DFT results

| formula | system | functional | remark | quadrupole coupling C_Q of ⁶⁷Zn [MHz] |
|---|---|---|---|---|
| amorphous InGaZnO4 | Zn atom (bonded to 4 O; 3.52 Å from the defect) at an O vacancy (charge +2; the missing O was bonded to 2 In and 2 Zn; nearest metals Zn at 2.2 Å, In at 2.4 Å, In at 2.4 Å, Ga at 3.0 Å and Zn at 3.5 Å) | LAK on r²SCAN geometries | such values missed their lab check; a learned potential made the glass; includes a lasting rearrangement of the glass | 15.2 |